InGaZnO$_4$ with an amorphous structure, O atom (bonded to 1 In, 1 Ga and 1 Zn; 3.40 Å from the defect) at an O vacancy (charge 0; the missing O was bonded to 1 In, 1 Ga and 2 Zn; nearest metals In at 1.7 Å, Zn at 1.9 Å, Zn at 2.1 Å, Ga at 2.6 Å and In at 3.3 Å)
functional: r2SCAN meta-GGA
remark: such values missed their lab check; a learned potential made the glass; the sign means little, as η is near 1
quadrupole coupling C_Q of ¹⁷O: 3.75 MHz
field-gradient asymmetry η: 0.97